DFT results

Compound  Space group  System  Method  Result
Co4Be3Ge  Im-3m  -  r2SCAN meta-GGA  formation energy per atom -0.2 eV/atom
Be4ZrN4  C2/c  -  r2SCAN meta-GGA  mass per unit volume 3.92 g/cm3; ΔE vs. competing phases 94 meV per atom; atomization energy per atom 5.73 eV/atom
IrPd2Ta  I4/mmm, No. 139  -  r2SCAN meta-GGA  bulk modulus B0 261 GPa
Li6N8Zn9  Imm2, No. 44  -  r2SCAN meta-GGA  bulk modulus B0 130 GPa
GaLiO13Sn2Ta2Zr  C2221, No. 20  H in an interstitial position (H_i)  derived from the study of a defect (r2SCAN, against HSE06's band edges), and from the study of self-trapping (r2SCAN, with the carrier's self-interaction removed)  reaction energy for replacement of a hole by a proton -1.87 eV
HfN2Zn  P3m1, No. 156  neutral N monovacancy (V_N)  r2SCAN meta-GGA  vacancy-induced Δμ_tot 0.00 μB
Zn4GaAl5S12  P1  -  HSE06 hybrid DFT  theoretical band gap 3.9 eV
BiClS13Ti6  P1, No. 1  -  HSE06+D3  mean atomic volume 19 Å³ per atom
Nb8O (011)  Fmmm, No. 69  -  r2SCAN meta-GGA  surface energy γ 2.4 J m-2
Cs4In5P8Ta  I222, No. 23  -  r2SCAN+rVV10  bulk modulus B0 29 GPa
S3W  Amm2, No. 38  -  HSE06 hybrid DFT  theoretical band gap 1.7 eV
CaO4V3  Cmmm, No. 65  -  r2SCAN+U  mass per unit volume 4.91 g/cm3; ΔE vs. competing phases 58 meV per atom
GaITe  Pbca, No. 61  -  r2SCAN meta-GGA  magnetic moment per atom 0.0 Bohr magnetons per atom
C2Nb2SnTa (0001)  P63/mmc, No. 194  -  r2SCAN meta-GGA  surface energy γ 1.4 J m-2
WMo2GaSi5  P1  -  r2SCAN meta-GGA  mean atomic volume 14 Å³ per atom
Ba4Ir4KO24Sr3Ta4  P-43m, No. 215  -  r2SCAN meta-GGA  mass per unit volume 8.73 g/cm3; ΔE vs. competing phases 25 meV per atom; atomization energy per atom 6.17 eV/atom; DOS(EF) 0.28 per eV per atom